Calculated properties

[LAK on r2SCAN geometries] indium zinc oxide (amorphous, 5 In per 1 Zn), Zn atom (neighbours O at 1.94, 1.96 and 1.96 Å; nearest metal In at 2.77 Å; 2.12 Å from the defect) at an O vacancy (charge +1; the missing O was bonded to 2 In and 1 Zn; nearest metals In at 1.6 Å, Zn at 2.1 Å, In at 2.5 Å, In at 2.6 Å and Zn at 2.7 Å) (remark: a learned potential made the glass; it may ionize in a larger cell; this form is never the stable one in HSE06): net s spin on the atom (in its PAW sphere) = 0.018 electrons, net p spin on the atom (in its PAW sphere) = 0.030 electrons, net d spin on the atom (in its PAW sphere) = 0.014 electrons